Q: What does VASP (HSE06, coarse mesh) give for AlIn3AsSb3 (strain: −1%)?
A: The base-10 logarithm of the direct electron Auger coefficient is -29.40 cm⁶/s, the log10(direct Auger coefficient Cp) is -29.14 cm⁶/s and the height of the lowest X or L valley is 0.0415 eV.

Q: What does golden rule with model ε(q) on k·p from HSE with spin-orbit coupling, exact exchange interpolated by composition give for Ga2AsSb (strain: +1.7%)?
A: The base-10 logarithm of the direct electron Auger coefficient is -28.87 cm⁶/s and the log10(direct Auger coefficient Cp) is -28.59 cm⁶/s.

Task: estimate the VASP (HSE06, coarse mesh) result for In4AsP2Sb (strain: −2%).
Answer: base-10 logarithm of the direct electron Auger coefficient -28.75 cm⁶/s, log10(direct Auger coefficient Cp) -28.24 cm⁶/s and height of the lowest X or L valley 0.795 eV

Q: What does golden rule with model ε(q) on k·p from HSE with spin-orbit coupling, exact exchange interpolated by composition give for Ga3InAs4 (strain: +1.2%)?
A: The base-10 logarithm of the direct electron Auger coefficient is -30.56 cm⁶/s.